Simulation summary

Within MS-PBEl, a neutral oxygen vacancy (next to 1 U) in monoclinic USb2O6 (C2/m, No. 12) (cell size N_atoms = 36) is found to have a total spin magnetic moment of the cell of 2 Bohr magnetons and a largest on-site spin moment of 1.408 Bohr magnetons.
Within vdW-DF-cx, an indium-for-silicon substitution in HP3-SiS2 (1-in-16 replacement) (remark: doubtful: the moment doesn't fit the electron count, so bands are partly filled on this k-mesh) is found to have a total spin magnetic moment of the cell of 0.632 Bohr magnetons and a largest on-site spin moment of 0.077 Bohr magnetons.
A boron-for-zinc substitution in tetragonal BeZnS2 (I-42d, No. 122) (1-in-8 replacement) was studied in HSE06 (remark: doubtful), where its total spin magnetic moment of the cell equals 1 Bohr magnetons.
Within r²SCAN+rVV10, Ta substituting for Ge in chalcopyrite ZnGeAs2 (I-42d) (1 in 8) is found to have a total spin magnetic moment of the cell of 1 Bohr magnetons and a largest on-site spin moment of 0.513 Bohr magnetons.
Within rVV10, an antimony-for-selenium substitution (site 2 of 2) in orthorhombic SeS (P212121, No. 19) (1-in-16 replacement) is found to have a total spin magnetic moment of the cell of 1 Bohr magnetons and a largest on-site spin moment of 0.227 Bohr magnetons.
Within r²SCAN+rVV10, Cr substituting for Al (6-fold site) in θ-Al2O3 (C2/m) (1 in 12) is found to have a total spin magnetic moment of the cell of 3 Bohr magnetons.
A bismuth-for-tellurium substitution in hexagonal CsLaTe2 (P63/mmc, No. 194) (dopant: Bi, 6.25%) was studied in PBEsol (remark: doubtful: the moment doesn't fit the electron count, so bands are partly filled on this k-mesh), where its total spin magnetic moment of the cell equals 0.779 Bohr magnetons and its largest on-site spin moment equals 0.325 Bohr magnetons.
An iridium-for-tin substitution in α-PbO2-type SnO2 (Pbcn, No. 60) (1-in-8 replacement) was studied in r²SCAN-L, where its total spin magnetic moment of the cell equals 1 Bohr magnetons and its largest on-site spin moment equals 0.634 Bohr magnetons.
Neutral antisite indium on the phosphorus sublattice (site 2 of 5) in trigonal In5AlP5Sb (P3m1, No. 156) (cell size N_atoms = 48) was studied in r²SCAN+D3(BJ)-ATM (remark: doubtful), where its total spin magnetic moment of the cell equals 0.222 Bohr magnetons and its largest on-site spin moment equals 0.044 Bohr magnetons.
A vanadium-for-magnesium substitution in chalcopyrite MgSiAs2 (1-in-10 replacement) was studied in mTASK, where its total spin magnetic moment of the cell equals 3 Bohr magnetons and its largest on-site spin moment equals 2.776 Bohr magnetons.
Within HISS, a lead-for-sodium substitution in rhombohedral ordered Cs1.5Na1.5As (R-3m, No. 166) (1-in-12 replacement) (remark: doubtful: the cell's symmetry or starting geometry may have kept it from a lower structure) is found to have a total spin magnetic moment of the cell of 3 Bohr magnetons and a largest on-site spin moment of 0.443 Bohr magnetons.
A barium-for-sodium substitution in tetragonal KNa2VO4 (I-42m, No. 121) (1-in-8 replacement) was studied in r2SCAN, where its total spin magnetic moment of the cell equals 1 Bohr magnetons and its largest on-site spin moment equals 0.202 Bohr magnetons.